spin-polarized r2SCAN+rVV10 on geometries relaxed without spin gives a polar Pca2_1 HfO2(001) slab between the O faces of two RuO2(100) electrodes shorted together (8 cation planes thick, rutile RuO2 strained to fit the film, abrupt single-domain model, polarization counted from cubic fluorite, polarized from bottom to top, with one O moved from the film's outermost layer into the electrode at the bottom interface, one per 79 Å², neutral cell) (remark: the same calculation in r2SCAN+rVV10 missed its lab check; an electrode reconstructed) an energy to move that O into the electrode of 3.95 eV.

LDA on r2SCAN+rVV10 geometries predicts that an orthorhombic (Pca2_1) Hf0.5Zr0.5O2(001) ferroelectric capacitor with Hf(0001) electrodes at zero bias (8 cation planes thick, ordered alloy, hcp Hf strained to fit the film, abrupt single-domain model, polarization counted from cubic fluorite, polarized from bottom to top, with one O moved from the film's outermost layer into the electrode at the top interface, one per 79 Å², neutral cell) (remark: the same calculation in r2SCAN+rVV10 missed its lab check; the electrode is strained by up to 5.1%) has an energy to move that O into the electrode of -0.72 eV.

RPBE on r2SCAN+rVV10 geometries gives an orthorhombic (Pca2_1) ZrO2(001) ferroelectric capacitor with Al(110) electrodes at zero bias (8 cation planes thick, fcc Al strained to fit the film, abrupt single-domain model, polarization counted from cubic fluorite, polarized from bottom to top, with one O moved from the film's outermost layer into the electrode at the top interface, one per 80 Å², neutral cell) (remark: the same calculation in r2SCAN+rVV10 missed its lab check; the electrode is strained by up to 6.5%; an electrode reconstructed) an energy to move that O into the electrode of 0.32 eV.

r2SCAN+rVV10 gives a polar Pca2_1 ZrO2(001) slab between the O faces of two RuO2(100) electrodes shorted together (8 cation planes thick, rutile RuO2 strained to fit the film, abrupt single-domain model, polarization counted from cubic fluorite, polarized from bottom to top, with one O moved from the film's outermost layer into the electrode at the bottom interface, one per 80 Å², neutral cell) (remark: this method missed its lab check; an electrode reconstructed; an energy is sensitive to spin; includes a change in the film far from the defect; the film's middle turned into the tetragonal phase) an energy to move that O into the electrode of 4.83 eV.

spin-polarized r2SCAN+rVV10 on geometries relaxed without spin predicts that an orthorhombic (Pca2_1) Hf0.5Zr0.5O2(001) ferroelectric capacitor with V(110) electrodes at zero bias (8 cation planes thick, ordered alloy, bcc V strained to fit the film, abrupt single-domain model, polarization counted from cubic fluorite, polarized from bottom to top, with one O moved from the film's outermost layer into the electrode at the top interface, one per 79 Å², neutral cell) (remark: the same calculation in r2SCAN+rVV10 missed its lab check) has an energy to move that O into the electrode of 0.54 eV.